reaction Ti(CH3)2Cp2* → Ti(cyclo[CCHCHCHCH])(CH3)2(Cp)* + H* on Si-terminated C54-TiSi2(111) by rev-vdW-DF2 (remark: this method puts whole depositions too far uphill) => reaction energy for separately adsorbed reactants and products -0.26 eV
amorphous TiO₂ with 4.1×10¹⁴ OH/cm², reaction [C2H5O]* + Ru(EtCp)2 → EtCp* + [C2H5O]Ru(EtCp) (Ru(EtCp)2 = bis(ethylcyclopentadienyl)ruthenium) at a full inhibitor layer of ethanol (bound by EtOH + OH* → C2H5O* + H2O; 4.1 per nm²), 1.46 nm² of surface per supercell by optB88-vdW//r2SCAN+rVV10 (remark: not checked against measurements; one patch of a glass that a learned potential made) => net reaction energy with reactants and products at infinite separation 2.29 eV
CH₃NCH₂* dissociation to CH₃NCH* + H* over ε-TaN(10-11) with N termination by optB88-vdW//rev-vdW-DF2 (remark: not checked against measurements) => reaction energy for separately adsorbed reactants and products -0.72 eV
non-crystalline SiBCN with 8 atom % H (represented by Si₂₈B₂₄N₅₄C₈H₁₀), reaction B-N + HF → B-F + H-N of one molecule with one B-N bond, at one 1.44 Å bond picked for a low transition state, with the attacked B bonded to 3 N, and the leaving N to 1 H, 1 B and 1 Si at angles of 116° and 118° to the bond by r2SCAN+rVV10 (remark: this method missed its lab check on reaction energies; the glass is a bond-switching model; this glass's gap and easiest reactions may be those of defects; the attacked bond doesn't fully break) => product-state energy with the free molecule plus empty glass as the zero of energy (negative = more stable) -1.08 eV